formula, case, method, remark, ²H quadrupole coupling constant C_Q [MHz], electric field gradient asymmetry parameter
amorphous 5:1:3 indium-gallium-zinc oxide, "H atom (neighbours Zn at 1.66 Å (which has 3 O), Zn at 1.73 Å (3 O); nearest O at 2.51 and 2.57 Å; H at 2.29 Å) at an O vacancy holding two H (charge 0; as two H on metals; the missing O was bonded to 2 In and 2 Zn; nearest metals In at 2.1 Å, Zn at 2.3 Å, In at 2.4 Å, Zn at 2.6 Å and Zn at 3.7 Å)", LAK on r2SCAN geometries, "such values missed their lab check, which had only other elements; a learned potential made the glass; the sign means little, as η is near 1", 0.044, 0.96
In2O3 in the amorphous phase, "H atom (of a hydroxyl; nearest O at 0.978 and 1.97 Å; its O has In at 2.15 Å (which has 6 O), In at 2.20 Å (6 O), In at 2.29 Å (6 O)) at interstitial H (charge -1; as a hydroxyl; nearest metals In at 2.6 Å, In at 2.7 Å, In at 2.7 Å, In at 2.7 Å and In at 2.9 Å)", HSE06 on r2SCAN geometries, "such values missed their lab check, which had only other elements; a learned potential made the glass; it may ionize in a larger cell; metals trap two of the electrons, and in HSE06 such forms are almost never as stable as charge +1", 0.252, 0.08
amorphous indium zinc oxide with an atomic In:Zn ratio of 2:1, "H atom (neighbours Zn at 1.97 Å (which has 5 O), In at 1.98 Å (5 O), Zn at 2.03 Å (4 O); nearest O at 2.47 and 2.54 Å) at interstitial H (charge -1; as H on metal; nearest metals Zn at 2.0 Å, In at 2.0 Å, Zn at 2.0 Å, Zn at 2.3 Å and Zn at 3.1 Å)", LAK on r2SCAN geometries, "such values missed their lab check, which had only other elements; a learned potential made the glass; it may ionize in a larger cell; usually not the lowest form at this charge", -0.030, 0.56
amorphous Ga2O3, "H atom (of a hydroxyl; nearest O at 0.992 and 1.70 Å; its O has Ga at 1.96 Å (which has 5 O), Ga at 2.05 Å (6 O), Ga at 2.14 Å (5 O)) at interstitial H (charge +1; as a hydroxyl; nearest metals Ga at 2.4 Å, Ga at 2.4 Å, Ga at 2.5 Å, Ga at 2.5 Å and Ga at 2.6 Å)", HSE06 on r2SCAN geometries, "such values missed their lab check, which had only other elements; a learned potential made the glass", 0.208, 0.03
amorphous In-Ga oxide (In:Ga = 1:2), "H atom (neighbours Ga at 1.53 Å (which has 4 O); nearest O at 2.72 and 2.86 Å) at an O vacancy holding two H (charge 0; as two H on metals; the missing O was bonded to 2 In and 1 Ga; nearest metals Ga at 1.9 Å, Ga at 2.7 Å, In at 2.9 Å, Ga at 3.2 Å and In at 3.3 Å)", HSE06 on r2SCAN geometries, "such values missed their lab check, which had only other elements; a learned potential made the glass", 0.080, 0.02
amorphous indium zinc oxide with an atomic In:Zn ratio of 5:1, "H atom (of a hydroxyl; nearest O at 0.996 and 1.64 Å; its O has In at 2.28 Å (which has 6 O), In at 2.29 Å (6 O), In at 2.45 Å (6 O)) at interstitial H (charge -1; as a hydroxyl; nearest metals In at 2.6 Å, In at 2.8 Å, In at 2.8 Å, In at 2.8 Å and In at 2.8 Å)", HSE06 on r2SCAN geometries, "such values missed their lab check, which had only other elements; a learned potential made the glass; it may ionize in a larger cell; metals trap two of the electrons, and in HSE06 such forms are almost never as stable as charge +1; includes a lasting rearrangement of the glass", 0.202, 0.02
amorphous indium gallium oxide with an atomic In:Ga ratio of 1:1, "H atom (neighbours In at 1.80 Å (which has 4 O); nearest O at 2.64 and 2.75 Å) at an O vacancy with one H 2.6 Å away (charge -1; as H on metal; the missing O was bonded to 2 In and 1 Ga; the metals nearest to the vacant site are Ga at 1.6 Å, In at 1.9 Å, In at 2.0 Å, Ga at 3.6 Å and In at 3.7 Å)", r2SCAN, "such values missed their lab check, which had only other elements; a learned potential made the glass; metals trap two of the electrons, and in HSE06 such forms are almost never as stable as charge +1", 0.047, 0.01
amorphous gallium zinc oxide with an atomic Ga:Zn ratio of 2:1, "H atom (of a hydroxyl; nearest O at 0.976 and 2.01 Å; its O has Ga at 2.00 Å (which has 5 O), Ga at 2.14 Å (5 O), Zn at 2.15 Å (4 O)) at interstitial H (charge -1; as a hydroxyl; nearest metals Ga at 2.5 Å, Zn at 2.6 Å, Ga at 2.7 Å, Zn at 2.7 Å and Zn at 2.9 Å)", LAK on r2SCAN geometries, "such values missed their lab check, which had only other elements; a learned potential made the glass; metals trap two of the electrons; includes a lasting rearrangement of the glass", 0.259, 0.02
amorphous indium gallium oxide with an atomic In:Ga ratio of 2:1, "H atom (of a hydroxyl; nearest O at 0.982 and 1.81 Å; its O has In at 2.24 Å (which has 5 O), In at 2.29 Å (6 O), In at 2.37 Å (6 O)) at interstitial H (charge -1; as a hydroxyl; nearest metals In at 2.4 Å, In at 2.5 Å, In at 2.5 Å, In at 2.9 Å and Ga at 3.2 Å)", LAK on r2SCAN geometries, "such values missed their lab check, which had only other elements; a learned potential made the glass; it may ionize in a larger cell; metals trap two of the electrons, and in HSE06 such forms are almost never as stable as charge +1; includes a lasting rearrangement of the glass", 0.243, 0.05
amorphous 2:1:3 indium-gallium-zinc oxide, "H atom (neighbours In at 1.86 Å (which has 5 O); nearest O at 2.40 and 2.54 Å) at interstitial H (charge -1; as H on metal; nearest metals In at 1.9 Å, In at 2.5 Å, In at 2.5 Å, Zn at 2.5 Å and Ga at 2.7 Å)", LAK on r2SCAN geometries, "such values missed their lab check, which had only other elements; a learned potential made the glass; usually not the lowest form at this charge", 0.036, 0.29
amorphous 3:2:1 indium-gallium-zinc oxide, "H atom (neighbours Ga at 1.59 Å (which has 4 O), Ga at 1.96 Å (3 O); nearest O at 2.49 and 2.53 Å) at an O vacancy holding one H (charge -1; as H on metal; the missing O was bonded to 2 In and 2 Ga; nearest metals Ga at 1.6 Å, In at 2.1 Å, Ga at 2.2 Å, In at 2.8 Å and Zn at 3.4 Å)", HSE06 on r2SCAN geometries, "such values missed their lab check, which had only other elements; a learned potential made the glass; it may ionize in a larger cell; metals trap two of the electrons, and in HSE06 such forms are almost never as stable as charge +1", 0.079, 0.18
amorphous Ga-Zn oxide (Ga:Zn = 1:1), "H atom (neighbours Ga at 1.59 Å (which has 3 O), Zn at 2.17 Å (3 O); nearest O at 2.80 and 2.81 Å) at an O vacancy holding one H (charge +1; as H on metal; the missing O was bonded to 1 Ga and 3 Zn; nearest metals Ga at 1.9 Å, Zn at 2.1 Å, Zn at 2.7 Å, Ga at 2.8 Å and Zn at 3.1 Å)", r2SCAN, "such values missed their lab check, which had only other elements; a learned potential made the glass", 0.067, 0.13
amorphous indium zinc oxide with an atomic In:Zn ratio of 1:1, "H atom (of a hydroxyl; nearest O at 1.013 and 1.52 Å; its O has In at 2.08 Å (which has 5 O), In at 2.32 Å (6 O), In at 2.39 Å (6 O)) at interstitial H (charge +1; as a hydroxyl; nearest metals Zn at 2.5 Å, In at 2.6 Å, In at 2.6 Å, In at 2.7 Å and In at 3.1 Å)", HSE06 on r2SCAN geometries, "such values missed their lab check, which had only other elements; a learned potential made the glass; includes a lasting rearrangement of the glass", 0.160, 0.10
amorphous gallium zinc oxide with an atomic Ga:Zn ratio of 5:1, "H atom (of a hydroxyl; nearest O at 0.973 and 2.10 Å; its O has Ga at 1.90 Å (which has 4 O), Ga at 1.91 Å (4 O)) at an O vacancy holding two H (charge +2; as one H on metal and a hydroxyl; the missing O was bonded to 2 Ga and 1 Zn; nearest metals Ga at 1.8 Å, Ga at 2.1 Å, Zn at 2.5 Å, Ga at 2.9 Å and Ga at 3.1 Å)", r2SCAN, "such values missed their lab check, which had only other elements; a learned potential made the glass", 0.273, 0.09
amorphous In-Zn oxide (In:Zn = 1:2), "H atom (of a hydroxyl; nearest O at 0.968 and 2.46 Å; its O has In at 2.10 Å (which has 6 O), Zn at 2.11 Å (4 O), Zn at 2.43 Å (5 O)) at interstitial H (charge +1; as a hydroxyl; nearest metals Zn at 2.5 Å, In at 2.6 Å, Zn at 2.6 Å, Zn at 2.6 Å and In at 3.0 Å)", LAK on r2SCAN geometries, "such values missed their lab check, which had only other elements; a learned potential made the glass; includes a lasting rearrangement of the glass", 0.299, 0.04
amorphous indium gallium oxide with an atomic In:Ga ratio of 3:1, "H atom (neighbours Ga at 1.55 Å (which has 3 O), In at 2.28 Å (5 O); nearest O at 2.30 and 2.33 Å) at interstitial H (charge -1; as H on metal; nearest metals Ga at 1.6 Å, In at 2.3 Å, In at 3.0 Å, Ga at 3.4 Å and In at 3.5 Å)", r2SCAN, "such values missed their lab check, which had only other elements; a learned potential made the glass; usually not the lowest form at this charge; includes a lasting rearrangement of the glass", 0.070, 0.27
amorphous 4:2:3 indium-gallium-zinc oxide, "H atom (neighbours Ga at 1.59 Å (which has 3 O), In at 2.18 Å (5 O); nearest O at 2.45 and 2.55 Å) at an O vacancy holding one H (charge -1; as H on metal; the missing O was bonded to 2 In and 1 Ga; nearest metals In at 1.8 Å, In at 1.8 Å, Ga at 2.1 Å, In at 3.1 Å and Ga at 3.2 Å)", HSE06 on r2SCAN geometries, "such values missed their lab check, which had only other elements; a learned potential made the glass; it may ionize in a larger cell; metals trap two of the electrons, and in HSE06 such forms are almost never as stable as charge +1", 0.079, 0.06
amorphous 2:1:1 indium-gallium-zinc oxide, "H atom (neighbours Zn at 1.80 Å (which has 4 O), In at 1.98 Å (5 O), Zn at 2.07 Å (4 O), Zn at 2.17 Å (3 O); nearest O at 2.40 and 2.47 Å) at an O vacancy holding one H (charge -1; as H on metal; the missing O was bonded to 1 Ga and 2 Zn; nearest metals Zn at 1.6 Å, Ga at 1.6 Å, Zn at 2.6 Å, Zn at 2.7 Å and Zn at 3.4 Å)", HSE06 on r2SCAN geometries, "such values missed their lab check, which had only other elements; a learned potential made the glass; it may ionize in a larger cell; metals trap two of the electrons, and in HSE06 such forms are almost never as stable as charge +1", -0.026, 0.14
amorphous InGaZnO4 cooled from the melt at 3 K/ps, "H atom (neighbours In at 1.79 Å (which has 3 O), Ga at 1.95 Å (4 O); nearest O at 2.27 and 2.58 Å) at an O vacancy with one H 2.9 Å away (charge -1; as H on metal; the missing O was bonded to 3 In; the metals nearest to the vacant site are In at 1.9 Å, In at 1.9 Å, In at 2.0 Å, Zn at 2.9 Å and Ga at 3.5 Å)", r2SCAN, "such values missed their lab check, which had only other elements; a learned potential made the glass; metals trap two of the electrons, and in HSE06 such forms are almost never as stable as charge +1; includes a lasting rearrangement of the glass", 0.052, 0.33
amorphous 1:4:1 indium-gallium-zinc oxide, "H atom (of a hydroxyl; nearest O at 0.969 and 1.97 Å; its O has Ga at 1.94 Å (which has 5 O), Ga at 1.95 Å (5 O)) at interstitial H (charge +1; as a hydroxyl; nearest metals Ga at 2.5 Å, Ga at 2.6 Å, Ga at 2.6 Å, Ga at 3.1 Å and Ga at 3.2 Å)", LAK on r2SCAN geometries, "such values missed their lab check, which had only other elements; a learned potential made the glass", 0.280, 0.03
amorphous In-Ga-Zn oxide (In:Ga:Zn = 3:1:1), "H atom (neighbours In at 1.82 Å (which has 4 O), In at 1.93 Å (5 O); nearest O at 2.64 and 2.68 Å) at an O vacancy with one H 3.9 Å away (charge +1; as H on metal; the missing O was bonded to 1 In and 3 Zn; the metals nearest to the vacant site are Zn at 2.0 Å, Zn at 2.1 Å, Zn at 2.4 Å, In at 2.5 Å and In at 3.0 Å)", HSE06 on r2SCAN geometries, "such values missed their lab check, which had only other elements; a learned potential made the glass", 0.064, 0.27
amorphous 1:3:2 indium-gallium-zinc oxide, "H atom (neighbours Zn at 1.62 Å (which has 3 O), Ga at 1.84 Å (3 O); nearest O at 2.48 and 2.67 Å) at an O vacancy holding one H (charge -1; as H on metal; the missing O was bonded to 2 Ga and 1 Zn; nearest metals Ga at 1.5 Å, Ga at 1.7 Å, Zn at 2.3 Å, Ga at 3.2 Å and Ga at 3.3 Å)", LAK on r2SCAN geometries, "such values missed their lab check, which had only other elements; a learned potential made the glass; metals trap two of the electrons, and in HSE06 such forms are almost never as stable as charge +1", 0.072, 0.21
amorphous 1:1:4 indium-gallium-zinc oxide, "H atom (of a hydroxyl; nearest O at 0.965 and 2.67 Å; its O has Zn at 2.05 Å (which has 4 O), Zn at 2.12 Å (5 O), Zn at 2.13 Å (5 O)) at interstitial H (charge -1; as a hydroxyl; nearest metals Zn at 2.5 Å, Zn at 2.5 Å, In at 2.7 Å, Zn at 2.7 Å and Zn at 2.8 Å)", LAK on r2SCAN geometries, "such values missed their lab check, which had only other elements; a learned potential made the glass; metals trap two of the electrons, and in HSE06 such forms are almost never as stable as charge +1; includes a lasting rearrangement of the glass", 0.306, 0.03
amorphous indium zinc oxide with an atomic In:Zn ratio of 1:3, "H atom (of a hydroxyl; nearest O at 0.967 and 2.06 Å; its O has Zn at 1.92 Å (which has 4 O), Zn at 2.13 Å (4 O)) at interstitial H (charge -1; as a hydroxyl; nearest metals Zn at 2.5 Å, Zn at 2.6 Å, Zn at 2.7 Å, Zn at 2.7 Å and In at 2.9 Å)", LAK on r2SCAN geometries, "such values missed their lab check, which had only other elements; a learned potential made the glass; it may ionize in a larger cell; metals trap two of the electrons, and in HSE06 such forms are almost never as stable as charge +1; includes a lasting rearrangement of the glass", 0.288, 0.04
amorphous In-Ga-Zn oxide (In:Ga:Zn = 1:3:6), "H atom (neighbours Zn at 1.65 Å (which has 3 O), Zn at 1.66 Å (3 O); nearest O at 2.59 and 2.65 Å) at an O vacancy holding one H (charge -1; as H on metal; the missing O was bonded to 1 In, 1 Ga and 2 Zn; nearest metals Zn at 1.9 Å, Zn at 2.0 Å, Ga at 2.0 Å, In at 2.2 Å and Zn at 2.8 Å)", LAK on r2SCAN geometries, "such values missed their lab check, which had only other elements; a learned potential made the glass; it may ionize in a larger cell; metals trap two of the electrons, and in HSE06 such forms are almost never as stable as charge +1", 0.091, 0.09
amorphous In-Ga-Zn oxide (In:Ga:Zn = 10:1:1), "H atom (of a hydroxyl; nearest O at 0.972 and 2.58 Å; its O has In at 2.16 Å (which has 5 O), In at 2.29 Å (6 O), In at 2.46 Å (6 O)) at interstitial H (charge +1; as a hydroxyl; nearest metals In at 2.7 Å, In at 2.7 Å, In at 2.7 Å, In at 3.2 Å and In at 3.2 Å)", r2SCAN, "such values missed their lab check, which had only other elements; a learned potential made the glass; the structure isn't a minimum in HSE06", 0.285, 0.02
amorphous In-Ga-Zn oxide (In:Ga:Zn = 2:1:2), "H atom (neighbours Zn at 1.65 Å (which has 3 O), Zn at 1.69 Å (3 O); nearest O at 2.43 and 2.76 Å) at an O vacancy holding one H (charge -1; as H on metal; the missing O was bonded to 2 In and 2 Zn; nearest metals In at 2.0 Å, Zn at 2.0 Å, In at 2.1 Å, Zn at 2.3 Å and Ga at 3.4 Å)", LAK on r2SCAN geometries, "such values missed their lab check, which had only other elements; a learned potential made the glass; it may ionize in a larger cell; metals trap two of the electrons, and in HSE06 such forms are almost never as stable as charge +1", 0.073, 0.24
amorphous gallium zinc oxide with an atomic Ga:Zn ratio of 1:2, "H atom (of a hydroxyl; nearest O at 0.984 and 1.71 Å; its O has Zn at 1.91 Å (which has 4 O), Zn at 1.96 Å (4 O)) at interstitial H (charge +1; as a hydroxyl; nearest metals Zn at 2.3 Å, Zn at 2.4 Å, Ga at 2.5 Å, Zn at 2.8 Å and Zn at 3.0 Å)", LAK on r2SCAN geometries, "such values missed their lab check, which had only other elements; a learned potential made the glass", 0.229, 0.15
amorphous 1:2:1 indium-gallium-zinc oxide, "H atom (of a hydroxyl; nearest O at 0.985 and 1.76 Å; its O has Ga at 1.87 Å (which has 4 O), Zn at 2.10 Å (5 O)) at interstitial H (charge +1; as a hydroxyl; nearest metals Ga at 2.4 Å, Ga at 2.8 Å, Ga at 2.8 Å, Zn at 2.8 Å and Ga at 2.9 Å)", LAK on r2SCAN geometries, "such values missed their lab check, which had only other elements; a learned potential made the glass; includes a lasting rearrangement of the glass", 0.229, 0.06
amorphous In-Zn oxide (In:Zn = 1:5), "H atom (of a hydroxyl; nearest O at 1.006 and 1.64 Å; its O has Zn at 1.97 Å (which has 4 O), Zn at 2.13 Å (4 O), In at 2.30 Å (5 O)) at interstitial H (charge -1; as a hydroxyl; nearest metals Zn at 2.3 Å, Zn at 2.3 Å, Zn at 2.5 Å, Zn at 2.5 Å and In at 2.6 Å)", HSE06 on r2SCAN geometries, "such values missed their lab check, which had only other elements; a learned potential made the glass; it may ionize in a larger cell; metals trap two of the electrons, and in HSE06 such forms are almost never as stable as charge +1", 0.176, 0.05
amorphous indium gallium oxide with an atomic In:Ga ratio of 1:5, "H atom (of a hydroxyl; nearest O at 0.981 and 1.75 Å; its O has Ga at 2.00 Å (which has 5 O), In at 2.17 Å (6 O), In at 2.43 Å (5 O)) at an O vacancy holding two H (charge +2; as one H on metal and a hydroxyl; the missing O was bonded to 3 Ga; nearest metals Ga at 1.9 Å, Ga at 2.2 Å, Ga at 2.3 Å, In at 3.5 Å and Ga at 3.7 Å)", LAK on r2SCAN geometries, "such values missed their lab check, which had only other elements; a learned potential made the glass", 0.235, 0.14
amorphous 1:1:2 indium-gallium-zinc oxide, "H atom (of a hydroxyl; nearest O at 0.995 and 1.73 Å; its O has Zn at 2.09 Å (which has 4 O), In at 2.16 Å (6 O), In at 2.32 Å (5 O)) at interstitial H (charge +1; as a hydroxyl; nearest metals Zn at 2.5 Å, Zn at 2.5 Å, In at 2.7 Å, In at 2.7 Å and In at 2.7 Å)", LAK on r2SCAN geometries, "such values missed their lab check, which had only other elements; a learned potential made the glass; includes a lasting rearrangement of the glass", 0.202, 0.07